Task: estimate the rev-vdW-DF2 result for *CH₃CH₂CH₂ → *CH₃CHCH₂ + *H over Rh(100) (remark: this method missed its lab check).
Answer: Ea from the adsorbed reactant 0.27 eV

Q: What does rev-vdW-DF2 give for the decomposition Al(CH₃)Cl₂* → AlCl₂* + CH₃* on θ-CuAl₂(101) with Al/Cu termination (remark: this method missed its lab check)?
A: The Ea from the adsorbed reactant is 0.55 eV and the transition-state energy referenced to the vapour-phase reactant is -0.86 eV.

Task: estimate the RPBE//rev-vdW-DF2 result for the dissociation step SiOC(CF₃)(CHC(CF₃)(O))(a) → hfac(a) + Si(a) at the (100) face of Ir (hfac: hexafluoroacetylacetonate).
Answer: Ea from the adsorbed reactant 0.75 eV

Task: estimate the optB88-vdW//rev-vdW-DF2 result for Ru(dmbd)(CO)₃* → Ru(CH₃C(CH)C(CH₂)CH₃)(CO)₃* + H* on Ru(0001) with 3.8 CO nm⁻² preadsorbed (1.59 nm² cell, dmbd: 2,3-dimethylbutadiene) (remark: the same calculation in rev-vdW-DF2 missed its lab check on clean surfaces' barriers; a ligand is bound by another atom than usual; an adsorbed state may be short-lived).
Answer: Ea from the adsorbed reactant 0.40 eV